Calculated properties

crystal & system & theory & remark & result \\
\hline
gas-phase protolysis Ti(N(CH3)2)4 + CH3OH → Ti(N(CH3)2)3(CH3O) + HN(CH3)2 & - & PBE0-D3(BJ)//ωB97X-D3(BJ) & the same calculation in ωB97M-V missed its lab check on transition metals' reaction enthalpies & enthalpy of reaction at 298 K -59.3 kJ mol⁻¹ \\
the aqueous cleavage of the Si-O bond of Si(CH3)(OH)2-OH (a cluster model of a low-k organosilicate) by HF2⁻ & 3 further explicit waters, etchant at 1 mol/L, associative path & DLPNO-CCSD(T)/CBS//B3LYP-D4 plus ωB97M-V/SMD solvation & this method missed its lab check & ΔG of the reactant complex vs. separated reactants (25 °C) 11.5 kJ mol⁻¹; activation free energy ΔG‡ from the isolated reactants to TS1 at 25 °C (H transfer with formation of the Si-F bond) 71.5 kJ mol⁻¹; ΔG of the first intermediate (adduct) vs. separated reactants at 25 °C 43.6 kJ mol⁻¹; ΔG‡ of TS2 (2 H transfers) measured from the separated reactants at 25 °C 60.4 kJ mol⁻¹; ΔG of the second intermediate vs. separated reactants (adduct, 25 °C) 41.4 kJ mol⁻¹; Gibbs energy ΔG at 25 °C of the third intermediate (an adduct) referenced to infinitely separated reactants 40.1 kJ mol⁻¹ \\
Si$_{2}$N$_{2}$O with an amorphous structure & one He atom, at one cell's bottleneck, in a ring of 6 Si, 4 N and 2 O atoms, centred 1.88 Å from the nearest atom of the undisturbed glass, closest contact He to O 2.02 Å & r2SCAN on r2SCAN+rVV10 geometries & not checked against measurements; a learned potential made the glass & E$_{TS}$ − E$_{gas}$ for permeation (TS: highest point of the easiest path through the glass, gas: free-gas reference state) 1.23 eV; migration energy E$_{m}$ (deepest site to the peak of the lowest-barrier path across the glass) 1.20 eV \\
free-standing (110) slab of monoclinic (P21/c) HfO$_{2}$ with 12 cation layers & bare & r2SCAN+rVV10 & not checked against measurements & average metal–oxygen bond distance for surface O bonded to 2 cations 1.98 Å; avg. Bader charge of surface O (CN = 2) -1.25 e; average metal–oxygen bond distance for surface O bonded to 3 cations 2.10 Å; avg. Bader charge of surface O (CN = 3) -1.31 e \\